Calculated properties

DFT (PBEsol) gives the Sn-substituted (112)[11̄0] STGB (Si site) of C11b MoSi₂ (1.22 solute atoms per nm²) (remark: not checked against measurements) a segregation energy from the same sort of site in bulk MoSi2 (negative if bound) (most stable site) of -0.92 eV.